With DFT (LDA), we obtain for the point defect Sn<sub>Ga</sub> in Sc<sub>6</sub>InGa (space group P4/mmm) (1-in-4 replacement) (remark: doubtful: it includes the strain energy of another functional's geometry) an energy of substitution of -0.49 eV.

With rVV10, we obtain for Al substituting for Zn in Mg2SnZnO4 (space group Pmm2) (1 in 4) (remark: doubtful) a total magnetization of the cell of 0.259 μ_B and a largest local magnetic moment (spin contribution) of 0.017 μ_B.

With r2SCAN+D3(BJ)-ATM, we obtain for CaIrO<sub>4</sub>(010) (space group P2<sub>1</sub>/c) (5.1-Å-thick slab) an IP of 5.65 eV.

Calculations on LaY<sub>3</sub>Ru<sub>4</sub>Pb<sub>4</sub>Si<sub>4</sub> (space group Cm) with DFT-r2SCAN yield a ρ of 8.534 g/cm^3, an average nearest-neighbor distance of 2.599 angstrom, an a-axis length of 9.009 angstrom, a length of lattice vector b of 8.592 angstrom, a cell length c of 9.363 angstrom and a β (conventional cell) of 109.9 °.

Calculations on HfTiPd<sub>2</sub>Ge<sub>4</sub> (space group P4mm) with DFT-r2SCAN yield a D(E) averaged from about 0.4 eV below to about 0.4 eV above E<sub>F</sub> of 0.546 states/eV per atom.

With DSH, we obtain for Pb<sub>4</sub>CdTe<sub>5</sub> (space group C2/m) a computed widest gap in the density of states around E<sub>F</sub> of 0.711 eV and a computed energy of the lowest unoccupied state relative to the highest occupied state of 0.711 eV.

With r2SCAN+rVV10, we obtain for Pt substituting for Rh (site 2 of 3) in Sr2Rh4NiSb3 (space group C222) (1 in 12) a D(E) averaged from about 0.4 eV below to about 0.4 eV above E<sub>F</sub> of 0.720 states/eV per atom, a spin polarization ratio near the Fermi energy of -14.40 %, a total magnetization of the cell of 3.262 μ_B and a largest local magnetic moment (spin contribution) of 0.835 μ_B.

With DFT-r2SCAN, we obtain for Y<sub>2</sub>PbTe<sub>4</sub>(001) (space group C2/m) (20.4-Å-thick slab) (remark: doubtful: it includes the strain energy of another functional's geometry) a surface energy of 0.72 J/m^2.

Calculations on Cd<sub>3</sub>Zn<sub>3</sub>S<sub>4</sub>Se<sub>2</sub> (space group C2) with DFT (LDA) yield a computed bandgap of 0.90 eV.

Calculations on Ta substituting for Ag in chalcopyrite AgInS2 (space group I-42d) (1 in 10) with MACE-MPA-0 (machine-learned potential) yield an energy of substitution of 1.20 eV.

With DFT-r2SCAN, we obtain for the (10-10) surface of Y3PtPd2In3 (space group P-62m) (13.1 Å film) an electron work function of 3.44 eV.

With DFT (LDA), we obtain for the neutral point defect V<sub>Sn</sub> (site 1 of 5) in PdAu<sub>3</sub>Cu<sub>3</sub>Sn<sub>5</sub> (space group Cm) (36-atom host supercell) (remark: doubtful: a label or description may not fit the structure that was computed) a D(E) averaged from about 0.4 eV below to about 0.4 eV above E<sub>F</sub> of 0.414 states/eV per atom.